## rhombohedral AlBiO3 (R3c, #161), (11-20) surface plane, 10.8-Å-thick slab
HSE06@PBE results
calculated direct gap E_g,dir: 3.643 eV

## Au4N3Cl3 (C2, #5)
SCAN results
remark: doubtful: it includes the strain energy of another functional's geometry
formation energy from the elements: 0.70 eV/atom

## MgGe2O5 (Pc), N substituting for O (site 2 of 10), 1 in 20
DFT (PBE) results
cell length a: 6.175 Å
lattice parameter b: 8.276 Å
unit-cell parameter c: 9.978 Å
mean distance between the dopant and its 3 nearest neighbours: 1.931 Å
volume change per atom: 0.179 %

## Zn3CoO4 (Pm, #6), magnesium on the zinc site (site 3 of 3), on 1 of 12 sublattice sites
DFT (PBEsol) results
net spin magnetization integrated over the cell: 0.000 Bohr magnetons
maximum local spin moment: 2.212 Bohr magnetons

## theta-Al2O3, (001) surface plane, 5.4-Å-thick slab
DFT (LDA) results
E_vac − E_CBM: 3.72 eV
experimental value: Al2O3 (amorphous): electron affinity = 3 eV

## Heusler AlFe2Mn (Fm-3m, #225), zinc on the iron site, on 1 of 16 sublattice sites
PET-OMat-S (machine-learned potential) results
remark: not the ground state
energy of substitution: 0.67 eV

## ordered CaTe0.25Se0.75 (Pm-3m, #221)
PET-MAD-S 1.6 (machine-learned potential) results
atomic volume: 27.8 Å3/atom

## MgScGe2 (Amm2), (010) surface, 6.1 Å film
DFT (PBEsol) results
γ_surf: 1.23 J/m²

## AlSc3YN5 (Cm, #8)
DFT (PBEsol) results
remark: doubtful: the gap is so narrow that the bands may be inverted
conduction-band effective mass: 0.25 m0

## ordered W0.5Mo0.5GeSi (Amm2, #38), (010) surface plane, 7.0-Å-thick slab
PET-OMat-S (machine-learned potential) results
γ_surf: 1.72 J/m²

## WHf (Cmmm, #65), (100) surface plane, 6.7-Å-thick slab
DFT (PBEsol) results
WF: 3.67 eV

## K2S3 (Cmc21, #36), (100) surface plane, 7.1-Å-thick slab
DFT (PBEsol) results
γ_surf: 0.26 J/m²

## ordered Ba0.5Sr0.5F2 (R-3m, #166)
PET-MAD-S 1.6 (machine-learned potential) results
remark: without LO-TO splitting
top zone-centre optical mode: 305 cm-1

## Al3Ru2 (I4/mmm, #139)
BLYP results
atomic volume: 14.5 Å3/atom

## AlGa2NP2 (Imm2, #44), (100) surface plane, 5.4-Å-thick slab
HSE06@PBE results
calculated direct gap E_g,dir: 1.093 eV

## KLiTaNbO6 (R3)
DFT (PBEsol) results
formation energy from the elements: -2.65 eV/atom